Q: What does DFT (PBEsol) give for rhombohedral ordered SnS1.75Te0.25 (space group R3m, #160) ((0001) biaxial strain, ε = -1%)?
A: The calculated smallest direct gap is 0.231 eV.

Q: What does HSE03 give for monoclinic Cu7InO4 (space group C2/m, #12)?
A: The calculated band gap is 0.91 eV.

Q: What does mBJ give for hexagonal Zn3Se2Te (space group P63mc, #186)?
A: The mean electron mass is 0.19 electron masses.

Task: estimate the SCAN result for trigonal ordered PtS0.75Se1.25 (space group P3m1, #156) (P3m1 ordering, 12% unlike pairs) (remark: doubtful: it includes the strain energy of another functional's geometry).
Answer: energy of formation -0.51 eV per atom

Q: What does MACE-MPA-0 (machine-learned potential) give for a freestanding sheet of hafnium disulfide (HfS2) (+3% in-plane uniaxial strain perpendicular to the shortest lattice vector)?
A: The lowest optical phonon at the zone centre (negative if imaginary) is 142.1 cm⁻¹.

Task: estimate the DFT (PBEsol) result for trigonal ordered In0.5Al0.5N (space group P3m1, #156) ((0001) biaxial strain, ε = -0.8%).
Answer: lattice constant a 3.281 Å, lattice constant c 5.474 Å, density 5.527 g/cm³, mean distance to the nearest neighbour 1.948 Å, shortest distance from In to its first shell of neighbours 2.090 Å and longest distance from In to its first shell of neighbours 2.173 Å

Task: estimate the RPBE result for orthorhombic GeSnO3 (space group Amm2, #38) (remark: doubtful: it includes the strain energy of another functional's geometry).
Answer: energy of formation -1.06 eV per atom

Task: estimate the AM05 result for orthorhombic Ge5Sn7 (space group Pmm2, #25).
Answer: calculated band gap 0.00 eV

Q: What does DFT (PBEsol) give for orthorhombic VTi3O8 (space group C222, #21) (remark: doubtful)?
A: The density of states within about 0.4 eV of the Fermi level is 0.281 states/eV per atom and the spin polarisation near the Fermi level is 87.18 %.

Task: estimate the DFT (PBE) result for tetragonal Hg6CdCaS8 (space group P-42m, #111) (pressure: 8 GPa).
Answer: change in volume -11.51 %

Task: estimate the BLYP result for H-phase AlTi2N.
Answer: density of states within about 0.2 eV of the Fermi level 0.476 states/eV per atom

Task: estimate the SevenNet-l3i5 (machine-learned potential) result for In4SbAs3 (space group Cmmm).
Answer: bulk modulus 55 GPa